Simulation summary

reduced-density amorphous InGaZnO₄ (ρ = 5.24 g cm⁻³), In atom (bonded to 6 O; 3.39 Å from the defect) at interstitial H (charge -1; as H on metal; nearest metals In at 1.8 Å, In at 1.9 Å, Zn at 2.6 Å, Ga at 2.8 Å and In at 3.4 Å) by HSE06 on r2SCAN geometries (remark: such values missed their lab check, which had only other elements; a learned potential made the glass; usually not the lowest form at this charge; includes a lasting rearrangement of the glass) => ¹¹⁵In nuclear quadrupole coupling constant (C_Q) 83 MHz